| Compound | Case | Method | Remark | Minimum Cl-Si distance from the solute [Å] | Minimum Cl-Mo distance from the solute [Å] | Minimum Cl-O distance from the solute [Å] | Bader charge of the Cl solute [e] | Volume of the Voronoi polyhedron around the Cl solute [Å^3] |
|---|---|---|---|---|---|---|---|---|
| Cl on the Si site at the tetragonal MoSi₂(110)/O-terminated α-quartz SiO₂(0001) coincidence interface | most favorable segregation site, 1 solute per 1.59 nm², supercell with 9:7 surface cells, rotation angle 19°, in-plane strains in SiO₂ of 4.4% and 4% | DFT-r2SCAN | an idealized interface, with no sites tried inside the SiO2; the partner has distorted | 2.29 | 2.49 | 2.78 | -0.74 | 20.5 |